First-principles data

The reaction O-H* + Ru(tmm)(CO)3 → O-Ru(CO)3(tmm·H)* (Ru(tmm)(CO)3 = tricarbonyl(trimethylenemethane)ruthenium) at a full inhibitor layer of bis(dimethylamino)dimethylsilane (bound by SiMe2(NMe2)2 + H* → SiC4H12N* + C2H7N; 0.7 per nm²) on methyl-terminated amorphous SiO₂ with residual OH (2.8 Si-CH₃ and 1.4 OH per nm²), a model of SiOCH (1.45 nm² periodic slab, gas held at 10 Pa) was studied in transition-state theory on optB88-vdW//r²SCAN+rVV10 (remark: not checked against measurements; one patch of a glass that a learned potential made; the product can fall back, so it assumes a further step that takes 1 s; the slab may have a lower form; with estimated vibrations), where its base-10 logarithm of the per-site net rate in s⁻¹ at 150 °C, assuming no competing reactions equals -16.0, its base-10 logarithm of the per-site net rate in s⁻¹ at 250 °C, assuming no competing reactions equals -15.6 and its base-10 logarithm of the per-site net rate in s⁻¹ at 350 °C, assuming no competing reactions equals -15.4.
The reaction O-[C4H12NSi]* + Hf(NEtMe)4 → O-Hf(NEtMe)3* + [C4H12NSi]NEtMe (Hf(NEtMe)4 = tetrakis(ethylmethylamido)hafnium) at a full inhibitor layer of bis(dimethylamino)dimethylsilane (bound by SiMe2(NMe2)2 + H* → SiC4H12N* + C2H7N; 1.7 per nm²) on OH-terminated amorphous HfO₂ (6.7 OH nm⁻²) (1.19 nm² periodic slab, gas held at 10 Pa) was studied in transition-state theory on ωB97M-V//r²SCAN+rVV10 (remark: not checked against measurements; a higher saddle may lie on the way; from a constrained structure, not a true saddle; one patch of a glass that a learned potential made; other bonds change too; the true top may be higher; with estimated vibrations), where its base-10 logarithm of the per-site net rate in s⁻¹ at 150 °C, assuming no competing reactions equals -15.1, its base-10 logarithm of the per-site net rate in s⁻¹ at 250 °C, assuming no competing reactions equals -13.3 and its base-10 logarithm of the per-site net rate in s⁻¹ at 350 °C, assuming no competing reactions equals -12.0.